BeSe₂TeZn₂ [P3m1] was studied in GGA-PBEsol, where its harmonic average of the effective mass of holes over crystal directions equals 0.294 m0.
MoTa2Se3Te3 [P3m1] (on the lattice of MoPt2Se3Te3) was studied in LDA, where its density of states within about 0.2 eV of the Fermi energy equals 0.726 states/eV per atom.
Within HSE06, PdPbBr6 [R-3m] (on the lattice of PdPbCl6) is found to have a theoretical energy band gap of 0.33 eV.
HfPdSi₄Zr₂ [Pm] (+3.6% uniaxial strain along [100], other dimensions held) was studied in revTPSS, where its density of states within about 0.2 eV of the Fermi energy equals 0.532 states/eV per atom.
Within r²SCAN, BaTaRhO6 [P312] (remark: without LO-TO splitting) is found to have a maximum zone-center phonon frequency (no LO-TO splitting) of 727 cm-1.
beta-BeO (+1% biaxial strain in the (001) plane, other dimensions held) was studied in GGA-PBEsol, where its elastic strain energy equals 1.827 meV/atom and its mean in-plane stress σ∥ (positive = tensile) equals 4.499 GPa.
Within r²SCAN-L, Ca2Zn6SiGe [Amm2] (remark: doubtful: it includes the strain energy of another functional's geometry) is found to have a heat of formation of -0.34 eV per atom.
Within MN15-L, Fe₃Ni₅Pt₂ [P4/mmm] is found to have a net magnetic moment μ of 1.34 Bohr magnetons per atom.
Within BEEF-vdW, BaMg2LaMn [P4/mmm] is found to have a net magnetic moment μ of 0.40 Bohr magnetons per atom.
CdCu₄S₆Sn [P2/m] was studied in HSE12s, where its volume equals 18.1 Å³/atom.
C₄H₁₀ [P2₁/c] (-2.4% biaxial strain in the (001) plane) was studied in MGGAC, where its electron effective mass equals 2.10 m0.
Within GGA-PBEsol, FeIr₂PdTi₂Tl₂ [P-4m2] is found to have a minimum optical phonon frequency ω_min at the Γ point (imaginary modes negative) of 73.78 cm-1.
RhNiAgIn3 [Amm2] (-1% biaxial strain in the (001) plane) was studied in BEEF-vdW (remark: doubtful), where its elastic strain energy equals 1.812 meV/atom.
PSSb₂Sc₄ [P4/mmm] (on the lattice of Sc4Sb2PSe) was studied in mBEEF, where its theoretical energy band gap equals 0.00 eV.
Cs2CaCd2S4 [C2/m] was studied in HSE06, where its electron effective mass equals 0.29 m0.
CoGeRh₂ [I4/mmm] (on the lattice of Rh2CoSn) was studied in LDA, where its net magnetic moment μ equals 0.55 Bohr magnetons per atom.
AlCu₅ [P2/m] was studied in r²SCAN, where its bulk modulus B equals 152 GPa.
Within SOGGA11, C₁₄H₂₂CuN₄ [P-1] is found to have a net magnetic moment μ of 0.02 Bohr magnetons per atom.
Within HSE06, ordered Ru₂Si₀.₅Ge₀.₅ [Pmc2₁] is found to have a theoretical energy band gap of 0.00 eV.
Within PET-OMat-S (machine-learned potential), FeNi2Te4 [C2/m] is found to have a GH of 38.06 GPa, a Hill-averaged Young's modulus of 94.74 GPa, a polycrystalline Poisson's ratio ν (Hill average) of 0.245, a longitudinal sound velocity vl (polycrystalline) of 3.739 km/s, a polycrystalline transverse sound velocity of 2.174 km/s and a Debye temperature from elastic wave velocities of 263.9 K.
Within r²SCAN, CaO₈Rb₂Se₂ [R-3m] is found to have a theoretical energy band gap of 4.57 eV.
A sheet of MoS₂Se₂Ta (+4% uniaxial strain along a shortest lattice vector) was studied in r²SCAN+rVV10, where its density of states within about 0.2 eV of the Fermi energy equals 0.418 states/eV per atom.
GePb₄Se₃Te₂ [R-3m] was studied in HSE06, where its electron effective mass equals 0.16 m0.
Nb₂O₈TiV [Cmmm] was studied in HSE06, where its volume equals 11.0 Å³/atom.
TiSnTaS6 [R3] (-0.8% biaxial strain in the (0001) plane) was studied in r²SCAN+D3(BJ), where its volume equals 20.9 Å³/atom.
CaCoO₆Ru [P-31m] (on the lattice of SrRuCoO6) was studied in HSE06, where its theoretical energy band gap equals 0.00 eV.
Within rVV10, InPd₆V [P4/mmm] (at 10 GPa) is found to have a net magnetic moment μ of 0.04 Bohr magnetons per atom.
LiNbWO6 [P-421m] was studied in GGA-PBEsol, where its strong-absorption onset (α = 10 μm⁻¹) equals 3.188 eV, its 589 nm reflectivity equals 21.53 %, its refractive index n (λ = 589 nm) equals 2.731, its k (589 nm) equals 0.000, its refractive index n (λ = 193 nm) equals 1.510 and its k (193 nm) equals 0.895.
Au2CuP [P4/mmm] was studied in WC, where its density of states within about 0.2 eV of the Fermi energy equals 0.407 states/eV per atom.
Within r²SCAN+D3(BJ), C4H6N2Te4 [P-1] (at 1 GPa) is found to have a volume of 15.2 Å³/atom.
Al₈Cu [I4/mmm] was studied in PET-OMat-S (machine-learned potential), where its volume equals 15.8 Å³/atom.
Within HSE06, Nb₃Ta₂Ti₂ [R-3m] (on the lattice of Ta2W3Ti2) is found to have a theoretical energy band gap of 0.00 eV.